Computed values

Calculations on La4HfZr3Ge4 (space group C2/m) with MACE-MPA-0 (machine-learned potential) yield a V/N of 25.7 Å3/atom.
Calculations on Hf3Mn2Pd (space group P4/mmm) with BLYP yield a V/N of 17.2 Å3/atom.